Simulation summary

Ir2ZnZr (No. 123) by HSEsol -> net spin moment 0.00 μB/atom
Cd3HgSe8 (No. 148) by r2SCAN+rVV10 -> net spin moment 0.00 μB/atom
Cu2LaNdO2Se2 (No. 51) by hybrid DFT (HSE06) (remark: 4f moments left out) -> net spin moment 0.00 μB/atom
Bi3FO4 (No. 197) by DFT (r2SCAN) -> net spin moment 0.00 μB/atom
Er6MnAl5O18 (P-1) by r2SCAN0 (remark: 4f moments left out; the magnetic order is undecided) -> net spin moment 0.13 μB/atom
Co2HfGe (P63/mmc) by DFT (r2SCAN) -> net spin moment 0.00 μB/atom
Cd2Cl2GeI4 (No. 164) by r2SCAN+rVV10 -> net spin moment 0.00 μB/atom
Ce12CsO24 (No. 10) by r2SCAN+U (remark: the magnetic order is undecided) -> net spin moment 0.03 μB/atom
Hf4N5Na (No. 71) by DFT (r2SCAN) -> net spin moment 0.00 μB/atom
Sr5Ga6O14 (P21/c) by DFT (r2SCAN) -> net spin moment 0.00 μB/atom
CsGaO4Ti (No. 33) by hybrid DFT (HSE06) -> net spin moment 0.00 μB/atom
Al2FeLi3O6 (No. 12) by r2SCAN+U -> net spin moment 0.00 μB/atom